Computed values

Calculations on carbon occupying one sulfur site in a single layer of 2H-MoS<sub>2</sub> in vacuum with both in-plane lattice constants expanded by 4% with r2SCAN+rVV10 yield a q at E<sub>F</sub> = E<sub>VBM</sub> + E<sub>g</sub>/2 of 0.00 e.